DFT results

Q: What does HSE06//r²SCAN+rVV10 give for the removal of one surface atom as SiF(g) on Si0.5Ge0.5(100)-(2×1), with one H on each dimer atom, after replacing 1.6 H per nm² by F (1.23 nm² cell) (remark: not checked against measurements; an upper bound; one random arrangement of the alloy)?
A: The energy of removal at the most favourable site found, using surface ligands where any are needed is 5.52 eV.